Calculated properties

We ran DFT (r2SCAN) on Cs$_{2}$P$_{3}$ (Fmmm, #69) and found that its ΔH$_{f}$ is -0.61 eV per atom.
When Bi5SbTe9 (Cm) is calculated with rev-vdW-DF2, the ΔH$_{f}$ is -0.21 eV per atom.
When W$_{5}$CrB$_{8}$ (C2, #5) is calculated with DFT (PBEsol), the ΔH$_{f}$ is -0.34 eV per atom.
We ran PET-OMat-S (machine-learned potential) on Bi$_{6}$Sn$_{3}$Ce$_{2}$La (C2/m, #12) and found that its ΔH$_{f}$ is -0.49 eV per atom.
We ran DFT (PBEsol) on SnAg$_{2}$SeTe$_{2}$ (Cmc2$_{1}$, #36) and found that its ΔH$_{f}$ is -0.10 eV per atom.
We ran DFT (PBEsol) on RhKSe$_{2}$ (P$\bar{3}$m1, #164) and found that its ΔH$_{f}$ is -0.73 eV per atom.
We ran optB88-vdW on Sn$_{4}$Zn$_{4}$Ca$_{3}$Ba (C2/m, #12) (remark: doubtful: it includes the strain energy of another functional's geometry) and found that its ΔH$_{f}$ is -0.53 eV per atom.
When a sheet of Pt$_{3}$TeS$_{2}$Se$_{3}$ (Cm, #8) (1 layer) is calculated with HSE06+D3(BJ) (remark: doubtful: it includes the strain energy of another functional's geometry), the ΔH$_{f}$ is -0.27 eV per atom.
We ran DFT (PBEsol) on Ta2NiGe (P21/m) and found that its ΔH$_{f}$ is -0.36 eV per atom.
We ran optB86b-vdW on HfSbTe4 (C2/m) (remark: doubtful: it includes the strain energy of another functional's geometry) and found that its ΔH$_{f}$ is -0.40 eV per atom.
We ran DFT (LDA) on Pb$_{2}$CdBa$_{3}$Sr$_{2}$Te$_{8}$ (C2/m, #12) (remark: doubtful: it includes the strain energy of another functional's geometry) and found that its ΔH$_{f}$ is -1.20 eV per atom.
We ran SG4 on SnAgSiAs$_{3}$ (P1, #1) (remark: doubtful: it includes the strain energy of another functional's geometry) and found that its ΔH$_{f}$ is 0.05 eV per atom.
We ran DFT (r2SCAN) on CuRu$_{4}$Ti$_{5}$ (P4/m, #83) and found that its ΔH$_{f}$ is -0.67 eV per atom.
We ran DFT (r2SCAN) on Cs2HfBrCl4I (I4mm) and found that its ΔH$_{f}$ is -2.16 eV per atom.
We ran PET-OMat-S (machine-learned potential) on Be$_{3}$Hg$_{2}$Se$_{3}$Te$_{2}$ (Cm, #8) and found that its ΔH$_{f}$ is -0.37 eV per atom.
We ran MACE-MPA-0 (machine-learned potential) on Cd3S2O (Cc) and found that its ΔH$_{f}$ is -0.79 eV per atom.
We ran PET-MAD-S 1.6 (machine-learned potential) on trigermanium tetranitride (I$\bar{4}$3d, #220) and found that its ΔH$_{f}$ is -0.13 eV per atom. In the lab, Ge3N4 (phase not stated) shows a formation enthalpy of -65.3 kJ/mol (298 K).
We ran PET-MAD-S 1.6 (machine-learned potential) on RhTa$_{5}$ (Cmmm, #65) and found that its ΔH$_{f}$ is -0.18 eV per atom.
When CaPdIn2 (Cmcm) is calculated with DFT (PBEsol), the ΔH$_{f}$ is -0.65 eV per atom.
When Sr3Au2Sn4 (C2/m) is calculated with rVV10 (remark: doubtful: it includes the strain energy of another functional's geometry), the ΔH$_{f}$ is -0.63 eV per atom.
We ran DFT (r2SCAN) on ScZr$_{3}$Mg$_{3}$ (Cmcm, #63) and found that its ΔH$_{f}$ is -0.04 eV per atom.
We ran DFT (PBEsol) on Y8Ti (I4/mmm) and found that its ΔH$_{f}$ is 0.11 eV per atom.
We ran r²SCAN+rVV10 on In$_{3}$AgRh$_{2}$La$_{3}$ (P$\bar{6}$2m, #189) and found that its ΔH$_{f}$ is -0.71 eV per atom.
We ran r²SCAN+D3(BJ) on ZrHf$_{4}$Se$_{8}$Te$_{2}$ (Cm, #8) and found that its ΔH$_{f}$ is -1.44 eV per atom.
When a sheet of Ni2Al2Se5 (P-3m1) (1 layer) is calculated with DFT (r2SCAN) (remark: not the ground state; doubtful: it includes the strain energy of another functional's geometry), the ΔH$_{f}$ is -0.61 eV per atom.
When ZrTi3Se12 (Cm) is calculated with MACE-MPA-0 (machine-learned potential) (remark: doubtful: it includes the strain energy of another functional's geometry), the ΔH$_{f}$ is -0.87 eV per atom.
We ran vdW-DF3-opt1 on Al$_{2}$AgTl$_{3}$F$_{10}$ (Pmm2, #25) and found that its ΔH$_{f}$ is -2.56 eV per atom.
When MoNb$_{3}$As$_{6}$ (Cm, #8) is calculated with DFT (PBEsol), the ΔH$_{f}$ is -0.45 eV per atom.
When FrCuO2 (Cmcm) is calculated with DFT (r2SCAN), the ΔH$_{f}$ is -1.10 eV per atom.
We ran DFT (PBEsol) on Sr2Ca2SiGe (Imma) and found that its ΔH$_{f}$ is -0.51 eV per atom.
When Li$_{2}$TeI$_{6}$ (R$\bar{3}$, #148) is calculated with PET-MAD-S 1.6+D3(BJ) (machine-learned potential), the ΔH$_{f}$ is -0.97 eV per atom.
When Ga$_{2}$Ni$_{3}$Ba (P$\bar{1}$, #2) is calculated with SevenNet-l3i5 (machine-learned potential) (remark: doubtful), the ΔH$_{f}$ is -0.33 eV per atom.